hexagonal ordered Mg0.5Zn0.5O [P-6m2] by DFT (PBE) → lattice constant a 3.507 Å, lattice constant c 4.348 Å
monoclinic ordered Ta0.6Nb0.4C [C2/m] by DFT (PBE) → density of states within about 0.4 eV of the Fermi level 0.326 states/eV per atom
tetragonal SrZnNF(100) [P4/nmm], film thickness 3.7 Å by DFT (r2SCAN) (remark: doubtful: it includes the strain energy of another functional's geometry) → surface energy 0.77 J/m2
rhombohedral CuRh2N2Cl2 [R3m], neutral antisite Cu on the Rh sublattice (site 2 of 2), 28-atom supercell, referenced to the pure elements by DFT (PBEsol) → formation energy 0.75 eV
rhombohedral Ru4Co3 [R-3m] by DFT (r2SCAN) (remark: doubtful: it includes the strain energy of another functional's geometry) → formation energy 0.25 eV/atom
orthorhombic silver selenide(100) [P212121], film thickness 9.0 Å by DFT (PBEsol) → ionization potential 5.42 eV
NiCo2Si6 [Immm], (100) surface, 7.5 Å film by DFT (PBEsol) → density of states within about 0.2 eV of the Fermi level 0.514 states/eV per atom
trigonal ordered InSe0.5S0.5 [P-3m1], nanosheet, 3-layer stack by PBE+D3(BJ)-ATM → cleavage energy 0.26 J/m2
orthorhombic ordered Sn0.125Ge0.875 [Pmm2], neutral antisite Ge on the Sn sublattice, 32-site supercell by DFT (PBE) → mean outward shift of the defect site's first shell of neighbours -0.126 Å, largest shift of a host atom 0.127 Å
trigonal VMoSTe3 [P3m1], Br-on-Te substitution (site 2 of 3), 1 of 12 replaced by rVV10 → lattice constant a 3.495 Å, lattice constant c 13.61 Å, mean distance from the doped site to its 3 nearest neighbours 2.584 Å, change in volume per atom -1.117 %
half-Heusler HfNiSi(110), film thickness 8.1 Å by DFT (PBEsol) → electron affinity 3.95 eV
Ag3Au, (111) surface slab, ~7 Å thick, outermost Ag replaced by Cd by PBE+D3(BJ) → work function 4.10 eV
Ga3Te2Se, sheet by DFT (LDA) (remark: doubtful) → ionization potential 5.20 eV
orthorhombic ordered Sn0.75Si0.25O2 [Cmmm] by DFT (PBEsol) → volume 11.0 Å³/atom
Sn2GeSi [P3m1], (11-20) surface, 6.4 Å film, hydrogen-capped by DFT (PBEsol) → surface energy relative to the bulk and H2 molecules 0.092 J/m²
orthorhombic Zr4CN(100) [Cmmm], film thickness 7.6 Å by SevenNet-l3i5 (machine-learned potential) → surface energy 1.27 J/m2